With r2SCAN shifted to the HSE06 gap, we obtain for monoclinic Na4Sn3F10 [No. 15] a refractive index at 589 nm for light polarized along b of 1.61, a refractive index at 589 nm normal to the bc plane of 1.61 and a refractive index at 589 nm for light polarized along c of 1.67.
Experimentally, Ga2O3 (C2/m) has a refractive index of 1.84 (single crystal, at 980 nm, lower of two values). Experimentally, Ga2O3 (β, C2/m) has a refractive index of 1.95 (at 800 nm, approximate, anisotropy very small). Calculations on Ga2O3 [R-3] with r2SCAN shifted to the HSE06 gap yield an ordinary-ray index of refraction at a wavelength of 589 nm of 1.94 and a refractive index at 589 nm for light polarized along c of 1.89.
Calculations on tetragonal Tl2CdI2Cl2 [No. 139] with r2SCAN shifted to the HSE06 gap + SOC yield an ordinary-ray index of refraction at a wavelength of 589 nm of 2.32 and a refractive index at 589 nm for light polarized along c of 2.40.
With r2SCAN+rVV10 shifted to the HSE06 gap, we obtain for Ba2ZrSeS3 [Immm] an a-axis refractive index at 589 nm of 2.87, a refractive index at 589 nm for light polarized along b of 2.98 and a refractive index at 589 nm for light polarized along c of 2.84.
With r2SCAN shifted to the HSE06 gap, we obtain for orthorhombic Ca2SnO4 [No. 64] an a-axis refractive index at 589 nm of 1.85, a refractive index at 589 nm for light polarized along b of 1.90 and a refractive index at 589 nm for light polarized along c of 1.89.
With r2SCAN+rVV10 shifted to the HSE06 gap, we obtain for monoclinic Tl2InTaCl8 [No. 10] a refractive index at 589 nm for light polarized along b of 0.84, a real part of the refractive index at 589 nm with the electric field 17° off the a axis of 2.07 and a n(589 nm) at 13° from c of 2.20.
With r2SCAN+rVV10 shifted to the HSE06 gap, we obtain for CsTlWS4 [P21/m] a n(589 nm) at 7° from c of 2.43, a refractive index at 589 nm for light polarized along b of 2.59 and a refractive index at 589 nm for light polarized almost perpendicular to the bc plane of 2.63.
With r2SCAN+U shifted to the HSE06 gap, we obtain for trigonal KNiAsF6 [No. 143] an ordinary-ray index of refraction at a wavelength of 589 nm of 1.58 and a refractive index at 589 nm for light polarized along c of 1.51.
Calculations on triclinic C12H12N2O3 [No. 2] with r2SCAN+rVV10 shifted to the HSE06 gap yield a refractive index for 589 nm light polarised at an angle of 34° to the b-axis of 1.60, a n(589 nm) at 40° from c of 1.95 and a real part of the refractive index at 589 nm with the electric field 30° off the a axis of 2.21.
Calculations on monoclinic DyWO4Cl [No. 12] with r2SCAN shifted to the HSE06 gap yield a refractive index at 589 nm for light polarized along b of 1.86, a n(589 nm) at 4° from c of 1.96 and a refractive index at 589 nm for light polarized almost perpendicular to the bc plane of 1.96.
With r2SCAN shifted to the HSE06 gap, we obtain for orthorhombic Y2NpN4 [No. 55] an a-axis refractive index at 589 nm of 2.82, a refractive index at 589 nm for light polarized along b of 2.89 and a refractive index at 589 nm for light polarized along c of 2.85.
With r2SCAN+rVV10 shifted to the HSE06 gap, we obtain for monoclinic ThSe2Cl2 [No. 12] a n(589 nm) at 52° from c of 2.19, a refractive index at 589 nm for light polarized along b of 2.23 and a real part of the refractive index at 589 nm with the electric field 31° off the a axis of 2.64.
With r2SCAN shifted to the HSE06 gap, we obtain for Ba2AgScO4 [P4/mmm] an ordinary-ray index of refraction at a wavelength of 589 nm of 2.12 and a refractive index at 589 nm for light polarized along c of 2.20.
With r2SCAN+rVV10 shifted to the HSE06 gap, we obtain for monoclinic RbInO [No. 12] a real part of the refractive index at 589 nm with the electric field 37° off the a axis of 2.53, a n(589 nm) at 21° from c of 2.79 and a refractive index at 589 nm for light polarized along b of 3.08.
Calculations on C4H14CoN2O6P2 [C2/c] with r2SCAN+rVV10 shifted to the HSE06 gap yield a refractive index at 589 nm for light polarized almost perpendicular to the bc plane of 1.54, a refractive index at 589 nm for light polarized along b of 1.55 and a n(589 nm) at 6° from c of 1.56.
Calculations on tetragonal PrTeCl [No. 129] with r2SCAN+rVV10 shifted to the HSE06 gap yield an ordinary-ray index of refraction at a wavelength of 589 nm of 3.20 and a refractive index at 589 nm for light polarized along c of 2.90.
With r2SCAN+U shifted to the HSE06 gap, we obtain for orthorhombic Na2PbUF8 [No. 47] an a-axis refractive index at 589 nm of 1.60, a refractive index at 589 nm for light polarized along b of 1.57 and a refractive index at 589 nm for light polarized along c of 1.60.
Calculations on Pd2P2O7 [C2/c] with r2SCAN shifted to the HSE06 gap yield a n(589 nm, E ⊥ ab) of 1.96, a refractive index at 589 nm for light polarized along b of 1.99 and an a-axis refractive index at 589 nm of 2.13.
Calculations on monoclinic Cu2PuBr8 [No. 12] with r2SCAN+rVV10 shifted to the HSE06 gap yield a n(589 nm) at 28° from c of 1.46, a refractive index at 589 nm for light polarized along b of 1.93 and a real part of the refractive index at 589 nm with the electric field 42° off the a axis of 5.01.
Calculations on monoclinic Li2CoGeS4 [No. 7] with r2SCAN shifted to the HSE06 gap yield a n(589 nm, E ⊥ ab) of 2.22, an a-axis refractive index at 589 nm of 2.24 and a refractive index at 589 nm for light polarized along b of 2.26.
With r2SCAN+rVV10 shifted to the HSE06 gap, we obtain for triclinic C22H24Er2O16 [No. 2] a real part of the refractive index at 589 nm with the electric field 12° off the a axis of 1.58, a refractive index for 589 nm light polarised at an angle of 30° to the b-axis of 1.82 and a n(589 nm) at 36° from c of 1.84.
With r2SCAN+U shifted to the HSE06 gap, we obtain for PbNi(SO4)2 [C2/m] an a-axis refractive index at 589 nm of 1.76, a refractive index at 589 nm for light polarized along b of 1.77 and a n(589 nm, E ⊥ ab) of 1.80.
Calculations on trigonal CsKPuF6 [No. 163] with r2SCAN shifted to the HSE06 gap yield an ordinary-ray index of refraction at a wavelength of 589 nm of 1.41 and a refractive index at 589 nm for light polarized along c of 1.39.
Calculations on monoclinic C10H16N4O5 [No. 15] with r2SCAN+rVV10 shifted to the HSE06 gap yield a real part of the refractive index at 589 nm with the electric field 31° off the a axis of 1.54, a refractive index at 589 nm for light polarized along b of 1.65 and a n(589 nm) at 20° from c of 1.76.
With r2SCAN shifted to the HSE06 gap, we obtain for trigonal Th2PuO6 [No. 164] an ordinary-ray index of refraction at a wavelength of 589 nm of 2.17 and a refractive index at 589 nm for light polarized along c of 2.12.
Calculations on orthorhombic Rb2KGaAs2 [No. 72] with r2SCAN+rVV10 shifted to the HSE06 gap yield an a-axis refractive index at 589 nm of 3.18, a refractive index at 589 nm for light polarized along b of 3.30 and a refractive index at 589 nm for light polarized along c of 3.15.
With r2SCAN shifted to the HSE06 gap, we obtain for monoclinic Ca2ZnSnF8 [No. 10] a real part of the refractive index at 589 nm with the electric field 30° off the a axis of 1.65, a n(589 nm) at 35° from c of 1.67 and a refractive index at 589 nm for light polarized along b of 1.68.
With r2SCAN shifted to the HSE06 gap + SOC, we obtain for tetragonal BaPaPO2 [No. 99] an ordinary-ray index of refraction at a wavelength of 589 nm of 2.70 and a refractive index at 589 nm for light polarized along c of 3.49.
Calculations on monoclinic K2Cu2ThTe4 [No. 12] with r2SCAN+rVV10 shifted to the HSE06 gap yield a n(589 nm) nearly ⊥ ab of 2.87, a refractive index at 589 nm for light polarized along b of 3.30 and a real part of the refractive index at 589 nm with the electric field 8° off the a axis of 3.43.
Calculations on triclinic C10H11Cl2N3Pd [No. 2] with r2SCAN+rVV10 shifted to the HSE06 gap yield a real part of the refractive index at 589 nm with the electric field 22° off the a axis of 1.68, a n(589 nm) at 30° from c of 1.90 and an index of refraction at 589 nm for light polarized almost perpendicular to the ac-plane of 1.93.
Calculations on tetragonal Ti2OsPdSb2 [No. 122] with r2SCAN shifted to the HSE06 gap yield an ordinary-ray index of refraction at a wavelength of 589 nm of 5.39 and a refractive index at 589 nm for light polarized along c of 5.93.
Calculations on orthorhombic K4Sn3Se8 [No. 68] with r2SCAN+rVV10 shifted to the HSE06 gap yield an a-axis refractive index at 589 nm of 2.50, a refractive index at 589 nm for light polarized along b of 2.75 and a refractive index at 589 nm for light polarized along c of 2.50.